First-principles data

| compound | system | functional | remark | +2/0 trap level above the In0.5Ga0.5As valence band edge [eV] | +1/0 trap level above the In0.5Ga0.5As valence band edge [eV] | 0/-1 trap level above the In0.5Ga0.5As valence band edge [eV] | 0/-2 trap level above the In0.5Ga0.5As valence band edge [eV] |
|---|---|---|---|---|---|---|---|
| a regular As-As bond with added 2 F near the interface of Al2O3 on As-terminated In0.5Ga0.5As(001) | 1.2 Å into the In0.5Ga0.5As from interface 1, the upper As-terminated (001) face of In0.5Ga0.5As against Al2O3 | HISS | one site in one model; one charge is only metastable; the passivant doesn't stay bonded at the defect; the defect moves or rebonds away from this site; includes a wider rearrangement of the stack; the same calculation in HSE06 missed its lab check | -0.19 | -1.06 | 1.19 | 0.86 |